C₂₄H₁₆CuF₆O₄ (No. 2) by r2SCAN+rVV10 => shortest H–C bond length 1.08 Å, shortest C–O bond length 1.27 Å, shortest C–F bond length 1.33 Å, closest C–C contact distance 1.38 Å, shortest Cu–O bond length 1.90 Å
Ir2 Ni15 Y2 (No. 166) by r²SCAN => closest Ni–Ni contact distance 2.38 Å, closest Ir–Ir contact distance 2.50 Å, shortest Y–Ir bond length 2.93 Å
Mo2Rh3Pt3 (Pm) by r²SCAN => shortest Mo–Rh bond length 2.69 Å, shortest Rh–Pt bond length 2.69 Å, closest Pt–Pt contact distance 2.71 Å
K2 Li2 Pu1 Se4 (No. 12) by r2SCAN+rVV10 => shortest Li–Se bond length 2.52 Å, shortest Pu–Se bond length 2.83 Å, shortest K–Se bond length 3.35 Å
La2 Pd6 Si1 (No. 166) by r²SCAN => shortest Pd–Si bond length 2.43 Å, shortest La–Pd bond length 2.96 Å
Nb3 Se6 Ta1 (No. 182) by r²SCAN => shortest Ta–Se bond length 2.60 Å, shortest Nb–Se bond length 2.61 Å
Y4Te3Se (Cmmm) by r2SCAN+rVV10 => shortest Y–Se bond length 2.82 Å, shortest Y–Te bond length 3.03 Å
Ca2 In1 Mn1 O5 (No. 4) by r2SCAN+U => shortest Mn–O bond length 1.89 Å, shortest In–O bond length 2.12 Å, shortest Ca–O bond length 2.27 Å
NaV5Br12 (P1) by r2SCAN+U+rVV10 => shortest V–Br bond length 2.56 Å, shortest Na–Br bond length 2.83 Å
AgInCl5 (C2/c) by r2SCAN+rVV10 => shortest Ag–Cl bond length 2.46 Å, shortest In–Cl bond length 2.50 Å
Ag1 Cu3 (No. 12) by r²SCAN => closest Cu–Cu contact distance 2.54 Å, shortest Cu–Ag bond length 2.64 Å
La5 S4 Sb1 (No. 71) by r2SCAN+rVV10 => shortest La–S bond length 2.92 Å, shortest La–Sb bond length 3.02 Å
Ni1 Rb1 S3 Y1 (No. 11) by r2SCAN+rVV10 => shortest Ni–S bond length 2.24 Å, shortest Y–S bond length 2.69 Å, shortest Rb–S bond length 3.30 Å
Al1 La1 Pd2 (No. 62) by r²SCAN => shortest Pd–Al bond length 2.58 Å, shortest La–Pd bond length 3.05 Å
Ca2IrSn2 (C2/m) by r²SCAN => shortest Ir–Sn bond length 2.64 Å, shortest Ca–Ir bond length 3.12 Å
Tb10Mn13C18 (I-43m) by r²SCAN => closest C–C contact distance 1.39 Å, shortest Mn–C bond length 1.86 Å, closest Mn–Mn contact distance 2.25 Å, shortest Tb–C bond length 2.51 Å
Li3 Np1 S6 Ti2 (No. 2) by r²SCAN => shortest Ti–S bond length 2.47 Å, shortest Li–S bond length 2.53 Å, shortest Np–S bond length 2.70 Å
Au1 Pt12 Sb3 (No. 123) by r²SCAN => shortest Pt–Sb bond length 2.71 Å, closest Pt–Pt contact distance 2.81 Å, shortest Pt–Au bond length 2.85 Å
As1 Cu1 Ge1 Se1 (No. 160) by r²SCAN => shortest Cu–As bond length 2.36 Å, shortest Ge–Se bond length 2.37 Å
Al4 Ge1 Ru5 (No. 123) by r²SCAN => shortest Ru–Al bond length 2.56 Å, shortest Ru–Ge bond length 2.56 Å
Be1 Hf1 Rb2 Se4 (No. 70) by r2SCAN+rVV10 => shortest Be–Se bond length 2.30 Å, shortest Hf–Se bond length 2.48 Å, shortest Rb–Se bond length 3.51 Å
Cu1 Ga1 Nb6 (No. 200) by r²SCAN => closest Nb–Nb contact distance 2.53 Å, shortest Nb–Cu bond length 2.86 Å, shortest Nb–Ga bond length 2.88 Å
Ir1 Y2 Zn16 (No. 160) by r²SCAN => closest Zn–Zn contact distance 2.52 Å, shortest Ir–Zn bond length 2.60 Å, shortest Y–Ir bond length 2.97 Å, shortest Y–Zn bond length 3.08 Å
C7H6ClN5Zn (P21/c) by r2SCAN+rVV10 => shortest C–H bond length 1.08 Å, closest N–N contact distance 1.29 Å, shortest C–N bond length 1.33 Å, closest C–C contact distance 1.38 Å, shortest Zn–N bond length 1.98 Å, shortest Zn–Cl bond length 2.20 Å